Computed values

## BeCdS₄Zn₂ (#8)
hybrid DFT (HSE06) results
computed widest band gap in the vicinity of the Fermi level: 3.160 eV
computed E_LUMO − E_HOMO: 3.160 eV

## BMg₃N₃(110) surface (#123), d_slab = 4.4 Å
hybrid DFT (HSE06) results
computed band gap E_g: 2.04 eV

## AuClCsRb(112̄0) surface (#160), d_slab = 7.2 Å
vdW-DF-cx results
computed band gap E_g: 2.66 eV

## CaSc₂Zn₉ (#12)
DFT (PBEsol) results
bulk modulus B_0: 83 GPa

## BrF₂K₃(100) surface (#71), d_slab = 10.7 Å
r2SCAN+SOC results
computed band gap E_g: 4.14 eV

## HgC₄N₂H₄Br₂ (#12), Va_{H}[0], 26-atom simulation cell
TASK results
computed widest band gap in the vicinity of the Fermi level: 2.215 eV
computed E_LUMO − E_HOMO: 2.215 eV

## AuGaS2 (R-3m), (11-20) surface, 7.2 Å film
optB86b-vdW results
electron affinity: 4.27 eV

## ScAlGe (C2/m), (100) surface, 12.3 Å film
DFT (PBEsol) results
specific surface energy: 1.15 J/m²

## Mg₂ScZn(110) surface (#99), d_slab = 4.4 Å
DFT (r2SCAN) results
work function Φ: 3.47 eV

## As₂BaIr(001) surface (#63), d_slab = 9.0 Å
DFT (PBEsol) results
work function Φ: 3.44 eV

## F₇FrY₂ (#65), Frᵢ[0], 30-atom supercell, referenced to the pure elements
hybrid DFT (HSE06) results
remark: doubtful: it includes the strain energy of another functional's geometry
defect formation energy: 4.12 eV

## Rb2SiH5F (I4mm)
hybrid DFT (HSE06) results
computed min. direct gap: 4.207 eV

## AuCo₂Se₄ (#141), Te_{Se}, 1/16 substitution
hybrid DFT (HSE06) results
DOS near E_F (about ±0.4 eV): 0.281 states/eV per atom

## Ga₂Si₂Sr(112̄0) surface (#164), d_slab = 4.2 Å
sX-LDA results
computed min. direct gap: 0.830 eV

## SrZnBiH (P3m1)
DFT (LDA) results
electron effective mass: 0.03 m₀

## Co₂FeSi (#225)
DFT (r2SCAN) results
a: 5.600 Å
measured: a = 5.658 Å (L2_1)